First-principles data

At the r²SCAN+U level, VHoO₃ (P2₁/c) shows a largest spin moment within a sphere without 4f moments of 1.48 μB, a mean spin splitting in the top 1 eV of filled states of 0.016 eV, a mean spin splitting in the bottom 1 eV of empty states of 0.020 eV and a best other order less best altermagnet of 2.9 meV per magnetic atom.